Simulation summary

hybrid DFT (HSE06) run on Ca2Pt3AuGe4 in P-4m2, neutral Ge vacancy (site 2 of 3), 30-atom cell finished: density of electronic states g(E) within roughly 0.4 eV on either side of the Fermi level = 0.341 states/eV per atom
DFT (r2SCAN) run on VPtGa in I4mm, (110)-oriented surface, film thickness 9.8 Å finished: density of electronic states g(E) within roughly 0.2 eV on either side of the Fermi level = 0.677 states/eV per atom
HSE12s run on TaMo3S7Te in P3m1, neutral missing sulfur atom (site 1 of 7), simulation box of 36 atoms finished: density of electronic states g(E) within roughly 0.4 eV on either side of the Fermi level = 0.085 states/eV per atom
DFT (PBEsol) run on Pd7Au2 in P-31m, neutral missing gold atom, 27-atom supercell, Au-rich conditions finished: ΔEf = 1.48 eV
DFT (PBEsol) run on CaNiSi2, (11-20) film, about 8 Å thick (on the ordered crystal's own axes) finished: density of electronic states g(E) within roughly 0.2 eV on either side of the Fermi level = 0.421 states/eV per atom
DFT (r2SCAN) run on MgSn2 in R32 (remark: doubtful) finished: density of electronic states g(E) within roughly 0.4 eV on either side of the Fermi level = 0.414 states/eV per atom
DFT (r2SCAN) run on LaAgGa2Al in I-4m2, neutral silver self-interstitial, simulation box of 25 atoms finished: largest atomic shift in the host crystal = 0.746 Å
hybrid DFT (HSE06) run on ScTeI, nanosheet finished: VBM depth below vacuum = 5.72 eV
r²SCAN+D3(BJ) run on AgH4WNS4 in I-4, phosphorus replacing nitrogen, 1 in every 4 substituted finished: mean dopant-site bond length (CN = 4) = 1.395 Å, change in average atomic volume = 1.277 %
DFT (PBEsol) run on KNa2PO3S in Cm, neutral Na-on-K antisite, 32-atom cell, from the pure elements finished: ΔEf = 0.46 eV
r²SCAN-L run on TaCr2 in Fd-3m, iridium replacing chromium, 1 in every 16 substituted finished: density of electronic states g(E) within roughly 0.4 eV on either side of the Fermi level = 1.128 states/eV per atom
DFT (PBEsol) run on ReSTe in I-4m2, platinum replacing rhenium, 1 in every 8 substituted finished: substitution energy E_sub = 1.17 eV
DFT (r2SCAN) run on Zn5In2Te8 in I-4m2 finished: theoretical band gap Eg = 1.10 eV
DFT (r2SCAN) run on orthorhombic Cu3Ge finished: E_f = 0.02 eV per atom
PET-OMAD-S (machine-learned potential) run on Mo3N2 in R-3c finished: B0 = 304 GPa
DFT (r2SCAN) run on delta-TiH2 in Fm-3m, (111) surface, 10.1 Å film finished: slab thickness between the outermost nuclei = 9.450 Å, minimum nearest-neighbour distance = 1.900 Å